Relaxed structures from a DFT study of HCOOH adsorbed on Ru(0001) precovered with 1.3 (Cp) per nm²

They can include metastable forms and reference structures, such as a clean host or a free molecule. Learned potentials proposed many of the starting structures, and made any amorphous part.

A slab (C11H12O2Ru100), relaxed in rev-vdW-DF2 with the first 50 atoms held:
125
Lattice="13.5531 0 0 -6.7765 11.7373 0 0 0 25" pbc="T T F"
Ru 0 1.565 6
Ru 2.711 1.565 6
Ru 5.421 1.565 6
Ru 8.132 1.565 6
Ru 10.842 1.565 6
Ru -1.355 3.912 6
Ru 1.355 3.912 6
Ru 4.066 3.912 6
Ru 6.777 3.912 6
Ru 9.487 3.912 6
Ru -2.711 6.26 6
Ru 0 6.26 6
Ru 2.711 6.26 6
Ru 5.421 6.26 6
Ru 8.132 6.26 6
Ru -4.066 8.607 6
Ru -1.355 8.607 6
Ru 1.355 8.607 6
Ru 4.066 8.607 6
Ru 6.776 8.607 6
Ru -5.421 10.955 6
Ru -2.711 10.955 6
Ru 0 10.955 6
Ru 2.711 10.955 6
Ru 5.421 10.955 6
Ru 1.355 0.782 8.138
Ru 4.066 0.782 8.138
Ru 6.777 0.782 8.138
Ru 9.487 0.782 8.138
Ru 12.198 0.782 8.138
Ru 0 3.13 8.138
Ru 2.711 3.13 8.138
Ru 5.421 3.13 8.138
Ru 8.132 3.13 8.138
Ru 10.843 3.13 8.138
Ru -1.355 5.477 8.138
Ru 1.355 5.477 8.138
Ru 4.066 5.477 8.138
Ru 6.777 5.477 8.138
Ru 9.487 5.477 8.138
Ru -2.711 7.825 8.138
Ru 0 7.825 8.138
Ru 2.711 7.825 8.138
Ru 5.421 7.825 8.138
Ru 8.132 7.825 8.138
Ru -4.066 10.172 8.138
Ru -1.355 10.172 8.138
Ru 1.355 10.172 8.138
Ru 4.066 10.172 8.138
Ru 6.777 10.172 8.138
Ru 2.706 10.951 10.239
Ru 0 1.562 10.28
Ru 2.711 1.557 10.269
Ru 5.413 1.566 10.259
Ru 8.135 1.573 10.267
Ru 10.848 1.569 10.261
Ru -1.356 3.913 10.274
Ru 1.356 3.916 10.287
Ru 4.075 3.911 10.274
Ru 6.785 3.918 10.27
Ru 9.493 3.918 10.288
Ru -2.711 6.264 10.273
Ru -0.003 6.266 10.257
Ru 2.71 6.258 10.289
Ru 5.427 6.267 10.261
Ru 8.135 6.263 10.278
Ru -4.063 8.608 10.277
Ru -1.357 8.603 10.287
Ru 1.357 8.598 10.284
Ru 4.065 8.606 10.29
Ru 6.775 8.607 10.281
Ru -5.416 10.957 10.27
Ru -2.715 10.952 10.265
Ru -0.004 10.956 10.278
Ru 5.421 10.954 10.269
Ru 1.368 0.782 12.329
Ru 6.773 0.77 12.339
Ru 9.505 0.791 12.345
Ru 0.026 3.147 12.332
Ru 2.674 3.145 12.322
Ru 8.162 3.177 12.331
Ru 10.842 3.165 12.332
Ru -1.351 5.476 12.339
Ru 1.332 5.453 12.33
Ru 4.083 5.472 12.322
Ru 6.783 5.511 12.339
Ru 9.486 5.481 12.344
Ru -2.709 7.823 12.346
Ru -0.017 7.829 12.335
Ru 5.451 7.795 12.331
Ru 8.136 7.823 12.341
Ru -1.362 10.131 12.324
Ru -4.082 10.16 12.338
Ru 1.324 10.153 12.319
Ru 6.815 10.164 12.327
Ru 4.058 0.774 12.432
Ru 12.228 0.793 12.424
Ru 5.412 3.148 12.37
Ru 2.711 7.787 12.413
Ru 4.085 10.174 12.366
H 2.68 5.558 14.339
C 6.47 2.23 14.436
C 3.153 11.013 14.436
C 4.96 0.437 14.537
C 9.946 0.736 14.463
C 6.392 0.777 14.469
C 11.364 1.133 14.52
C 5.137 2.787 14.505
C 4.507 10.514 14.489
C 5.399 11.689 14.533
C 4.201 1.65 14.556
O 2.692 7.951 14.595
H 7.364 2.796 14.72
H 2.292 10.411 14.742
H 11.69 2.099 14.909
H 4.768 9.56 14.948
H -2.179 11.221 14.925
H 6.407 11.649 14.947
H 7.144 0.165 14.97
H 9.183 1.307 14.997
H 3.193 1.735 14.963
H 4.924 3.744 14.984
O 2.711 5.799 15.348
C 2.704 7.098 15.492
H 2.71 7.412 16.549

A slab (C11H12O2Ru100), relaxed in rev-vdW-DF2 with the first 50 atoms held:
125
Lattice="13.5531 0 0 -6.7765 11.7373 0 0 0 25" pbc="T T F"
Ru 0 1.565 6
Ru 2.711 1.565 6
Ru 5.421 1.565 6
Ru 8.132 1.565 6
Ru 10.842 1.565 6
Ru -1.355 3.912 6
Ru 1.355 3.912 6
Ru 4.066 3.912 6
Ru 6.777 3.912 6
Ru 9.487 3.912 6
Ru -2.711 6.26 6
Ru 0 6.26 6
Ru 2.711 6.26 6
Ru 5.421 6.26 6
Ru 8.132 6.26 6
Ru -4.066 8.607 6
Ru -1.355 8.607 6
Ru 1.355 8.607 6
Ru 4.066 8.607 6
Ru 6.776 8.607 6
Ru -5.421 10.955 6
Ru -2.711 10.955 6
Ru 0 10.955 6
Ru 2.711 10.955 6
Ru 5.421 10.955 6
Ru 1.355 0.782 8.138
Ru 4.066 0.782 8.138
Ru 6.777 0.782 8.138
Ru 9.487 0.782 8.138
Ru 12.198 0.782 8.138
Ru 0 3.13 8.138
Ru 2.711 3.13 8.138
Ru 5.421 3.13 8.138
Ru 8.132 3.13 8.138
Ru 10.843 3.13 8.138
Ru -1.355 5.477 8.138
Ru 1.355 5.477 8.138
Ru 4.066 5.477 8.138
Ru 6.777 5.477 8.138
Ru 9.487 5.477 8.138
Ru -2.711 7.825 8.138
Ru 0 7.825 8.138
Ru 2.711 7.825 8.138
Ru 5.421 7.825 8.138
Ru 8.132 7.825 8.138
Ru -4.066 10.172 8.138
Ru -1.355 10.172 8.138
Ru 1.355 10.172 8.138
Ru 4.066 10.172 8.138
Ru 6.777 10.172 8.138
Ru 2.71 10.957 10.241
Ru -0.002 1.565 10.283
Ru 2.708 1.559 10.276
Ru 5.414 1.56 10.257
Ru 8.134 1.57 10.264
Ru 10.847 1.567 10.257
Ru -1.356 3.913 10.268
Ru 1.351 3.921 10.296
Ru 4.069 3.917 10.274
Ru 6.786 3.915 10.267
Ru 9.49 3.914 10.287
Ru -2.71 6.26 10.276
Ru -0.002 6.256 10.278
Ru 2.71 6.264 10.265
Ru 5.425 6.257 10.281
Ru 8.133 6.26 10.28
Ru -4.064 8.606 10.274
Ru -1.361 8.603 10.286
Ru 1.353 8.603 10.271
Ru 4.066 8.608 10.286
Ru 6.772 8.604 10.279
Ru -5.418 10.953 10.269
Ru -2.716 10.952 10.265
Ru -0.003 10.957 10.274
Ru 5.42 10.953 10.271
Ru 1.361 0.774 12.329
Ru 9.505 0.783 12.342
Ru 0.014 3.131 12.332
Ru 2.672 3.083 12.316
Ru 5.426 3.129 12.335
Ru 8.169 3.161 12.334
Ru 10.841 3.16 12.333
Ru -1.367 5.47 12.339
Ru 6.805 5.504 12.337
Ru 9.482 5.477 12.343
Ru -2.715 7.818 12.344
Ru 5.469 7.811 12.323
Ru 8.134 7.819 12.34
Ru -0.042 7.851 12.328
Ru 2.684 7.851 12.348
Ru -1.361 10.133 12.32
Ru 1.332 10.148 12.312
Ru -4.081 10.159 12.334
Ru 6.808 10.155 12.327
Ru 4.062 0.765 12.429
Ru 6.772 0.767 12.352
Ru 12.225 0.782 12.416
Ru 4.091 5.446 12.377
Ru 1.3 5.454 12.425
Ru 4.078 10.153 12.399
C 2.6 6.014 14.091
H 1.546 5.524 14.344
C 6.561 2.102 14.429
C 12.205 0.006 14.53
C 4.881 0.467 14.544
C 9.904 0.571 14.455
C 6.343 0.673 14.49
C 11.277 1.099 14.499
C 4.249 1.754 14.53
C 5.287 2.793 14.468
O 3.665 5.391 14.48
C 4.648 10.487 14.517
C 3.254 10.844 14.471
O 2.537 7.388 14.555
H 7.503 2.592 14.706
H 2.449 10.187 14.814
H 3.247 1.946 14.917
H 11.509 2.101 14.865
H 5.158 3.77 14.933
H 13.205 0.071 14.959
H 9.108 1.067 15.016
H 3.418 7.538 14.965
H 5.031 9.57 14.966
H -2.347 11.308 14.969
H 0.262 11.719 14.966

A slab (C11H12O2Ru100), relaxed in rev-vdW-DF2 with the first 50 atoms held:
125
Lattice="13.5531 0 0 -6.7765 11.7373 0 0 0 25" pbc="T T F"
Ru 0 1.565 6
Ru 2.711 1.565 6
Ru 5.421 1.565 6
Ru 8.132 1.565 6
Ru 10.842 1.565 6
Ru -1.355 3.912 6
Ru 1.355 3.912 6
Ru 4.066 3.912 6
Ru 6.777 3.912 6
Ru 9.487 3.912 6
Ru -2.711 6.26 6
Ru 0 6.26 6
Ru 2.711 6.26 6
Ru 5.421 6.26 6
Ru 8.132 6.26 6
Ru -4.066 8.607 6
Ru -1.355 8.607 6
Ru 1.355 8.607 6
Ru 4.066 8.607 6
Ru 6.776 8.607 6
Ru -5.421 10.955 6
Ru -2.711 10.955 6
Ru 0 10.955 6
Ru 2.711 10.955 6
Ru 5.421 10.955 6
Ru 1.355 0.782 8.138
Ru 4.066 0.782 8.138
Ru 6.777 0.782 8.138
Ru 9.487 0.782 8.138
Ru 12.198 0.782 8.138
Ru 0 3.13 8.138
Ru 2.711 3.13 8.138
Ru 5.421 3.13 8.138
Ru 8.132 3.13 8.138
Ru 10.843 3.13 8.138
Ru -1.355 5.477 8.138
Ru 1.355 5.477 8.138
Ru 4.066 5.477 8.138
Ru 6.777 5.477 8.138
Ru 9.487 5.477 8.138
Ru -2.711 7.825 8.138
Ru 0 7.825 8.138
Ru 2.711 7.825 8.138
Ru 5.421 7.825 8.138
Ru 8.132 7.825 8.138
Ru -4.066 10.172 8.138
Ru -1.355 10.172 8.138
Ru 1.355 10.172 8.138
Ru 4.066 10.172 8.138
Ru 6.777 10.172 8.138
Ru 2.706 10.947 10.248
Ru 0.002 1.568 10.28
Ru 2.716 1.563 10.278
Ru 5.421 1.565 10.277
Ru 8.13 1.572 10.27
Ru 10.843 1.568 10.257
Ru -1.351 3.911 10.278
Ru 1.359 3.916 10.279
Ru 4.072 3.918 10.271
Ru 6.778 3.915 10.274
Ru 9.488 3.912 10.28
Ru -2.712 6.261 10.276
Ru 0.001 6.266 10.261
Ru 2.716 6.252 10.285
Ru 5.422 6.261 10.266
Ru 8.136 6.258 10.273
Ru -4.066 8.605 10.254
Ru -1.357 8.605 10.277
Ru 1.356 8.601 10.282
Ru 4.066 8.603 10.29
Ru 6.777 8.605 10.283
Ru -5.423 10.96 10.264
Ru -2.709 10.957 10.256
Ru -0.002 10.956 10.277
Ru 5.418 10.956 10.274
Ru 1.38 0.809 12.32
Ru 4.072 0.815 12.334
Ru 6.782 0.807 12.323
Ru 2.72 3.129 12.342
Ru 5.426 3.13 12.34
Ru 8.113 3.149 12.332
Ru 0.038 3.15 12.336
Ru 10.848 3.162 12.329
Ru -1.341 5.447 12.331
Ru 4.091 5.448 12.335
Ru 9.485 5.446 12.334
Ru 1.337 5.454 12.331
Ru 6.788 5.478 12.344
Ru 0.011 7.807 12.322
Ru 5.458 7.795 12.33
Ru 8.104 7.807 12.335
Ru 1.344 10.182 12.314
Ru 6.795 10.16 12.316
Ru 9.487 0.789 12.357
Ru 12.231 0.795 12.42
Ru -2.7 7.798 12.406
Ru 2.715 7.786 12.41
Ru -4.065 10.177 12.357
Ru -1.328 10.181 12.423
Ru 4.089 10.175 12.37
H 2.71 5.561 14.377
C 3.169 11.045 14.446
C 9.967 0.765 14.473
C 11.386 1.158 14.516
C -2.132 8.142 14.521
C -3.519 8.519 14.487
C -1.335 9.389 14.529
C -3.627 9.981 14.471
C -2.25 10.496 14.507
C 4.521 10.537 14.49
C 5.419 11.71 14.525
O 2.662 7.969 14.591
H -4.329 7.87 14.827
H 2.304 10.452 14.755
H 11.72 2.121 14.906
H -2.007 11.493 14.878
H 6.425 11.672 14.945
H 9.195 1.341 14.987
H -1.774 7.211 14.962
H -0.335 9.441 14.963
H 4.778 9.585 14.956
H -4.43 10.49 15.012
O 2.69 5.827 15.375
C 2.663 7.125 15.498
H 2.636 7.454 16.551

A slab (C11H12O2Ru100), relaxed in rev-vdW-DF2 with the first 50 atoms held:
125
Lattice="13.5531 0 0 -6.7765 11.7373 0 0 0 25" pbc="T T F"
Ru 0 1.565 6
Ru 2.711 1.565 6
Ru 5.421 1.565 6
Ru 8.132 1.565 6
Ru 10.842 1.565 6
Ru -1.355 3.912 6
Ru 1.355 3.912 6
Ru 4.066 3.912 6
Ru 6.777 3.912 6
Ru 9.487 3.912 6
Ru -2.711 6.26 6
Ru 0 6.26 6
Ru 2.711 6.26 6
Ru 5.421 6.26 6
Ru 8.132 6.26 6
Ru -4.066 8.607 6
Ru -1.355 8.607 6
Ru 1.355 8.607 6
Ru 4.066 8.607 6
Ru 6.776 8.607 6
Ru -5.421 10.955 6
Ru -2.711 10.955 6
Ru 0 10.955 6
Ru 2.711 10.955 6
Ru 5.421 10.955 6
Ru 1.355 0.782 8.138
Ru 4.066 0.782 8.138
Ru 6.777 0.782 8.138
Ru 9.487 0.782 8.138
Ru 12.198 0.782 8.138
Ru 0 3.13 8.138
Ru 2.711 3.13 8.138
Ru 5.421 3.13 8.138
Ru 8.132 3.13 8.138
Ru 10.843 3.13 8.138
Ru -1.355 5.477 8.138
Ru 1.355 5.477 8.138
Ru 4.066 5.477 8.138
Ru 6.777 5.477 8.138
Ru 9.487 5.477 8.138
Ru -2.711 7.825 8.138
Ru 0 7.825 8.138
Ru 2.711 7.825 8.138
Ru 5.421 7.825 8.138
Ru 8.132 7.825 8.138
Ru -4.066 10.172 8.138
Ru -1.355 10.172 8.138
Ru 1.355 10.172 8.138
Ru 4.066 10.172 8.138
Ru 6.777 10.172 8.138
Ru 2.71 10.954 10.248
Ru 0 1.566 10.279
Ru 2.712 1.559 10.272
Ru 5.413 1.567 10.259
Ru 8.133 1.572 10.267
Ru 10.847 1.567 10.257
Ru -1.356 3.919 10.261
Ru 1.354 3.917 10.297
Ru 4.072 3.913 10.263
Ru 6.783 3.919 10.272
Ru 9.49 3.916 10.286
Ru -2.71 6.263 10.277
Ru -0.001 6.259 10.277
Ru 2.708 6.257 10.287
Ru 5.425 6.261 10.275
Ru 8.133 6.264 10.278
Ru -4.064 8.607 10.275
Ru -1.358 8.604 10.288
Ru 1.356 8.601 10.268
Ru 4.064 8.608 10.282
Ru 6.777 8.609 10.275
Ru -5.419 10.954 10.269
Ru -2.714 10.951 10.265
Ru -0.003 10.957 10.276
Ru 5.419 10.952 10.271
Ru 1.368 0.782 12.328
Ru 6.776 0.768 12.338
Ru 9.506 0.788 12.344
Ru 0.008 3.124 12.327
Ru 2.683 3.123 12.319
Ru 8.163 3.174 12.334
Ru 10.845 3.163 12.333
Ru -1.378 5.473 12.333
Ru 4.088 5.495 12.325
Ru 6.784 5.508 12.34
Ru 9.487 5.478 12.344
Ru -2.715 7.825 12.345
Ru -0.008 7.847 12.329
Ru 2.725 7.818 12.325
Ru 5.43 7.795 12.333
Ru 8.138 7.822 12.34
Ru -1.363 10.13 12.327
Ru 1.341 10.133 12.325
Ru -4.083 10.16 12.336
Ru 6.81 10.159 12.327
Ru 4.056 0.776 12.434
Ru 12.229 0.791 12.414
Ru 5.406 3.146 12.372
Ru 1.351 5.48 12.41
Ru 4.07 10.151 12.407
C 6.485 2.192 14.437
H 1.272 3.402 14.358
C 12.212 0.019 14.531
C 4.975 0.4 14.534
C 9.923 0.62 14.461
C 6.406 0.741 14.467
C 11.303 1.127 14.502
C 5.151 2.751 14.507
C 4.636 10.513 14.523
C 3.249 10.894 14.484
C 4.215 1.612 14.561
O 1.36 5.777 14.582
H 7.381 2.757 14.72
H 2.44 10.244 14.827
H 11.552 2.127 14.864
H -2.163 11.183 14.919
H 7.16 0.121 14.956
H 13.216 0.07 14.953
H 9.132 1.139 15.008
H 3.215 1.691 14.985
H 4.944 3.705 14.994
H 4.992 9.583 14.967
O 1.304 3.642 15.368
C 1.341 4.946 15.496
H 1.355 5.277 16.547
